Computed values

Cu6ScSi2 (P-3m1)
functional: r2SCAN
formation energy: -0.23 eV per atom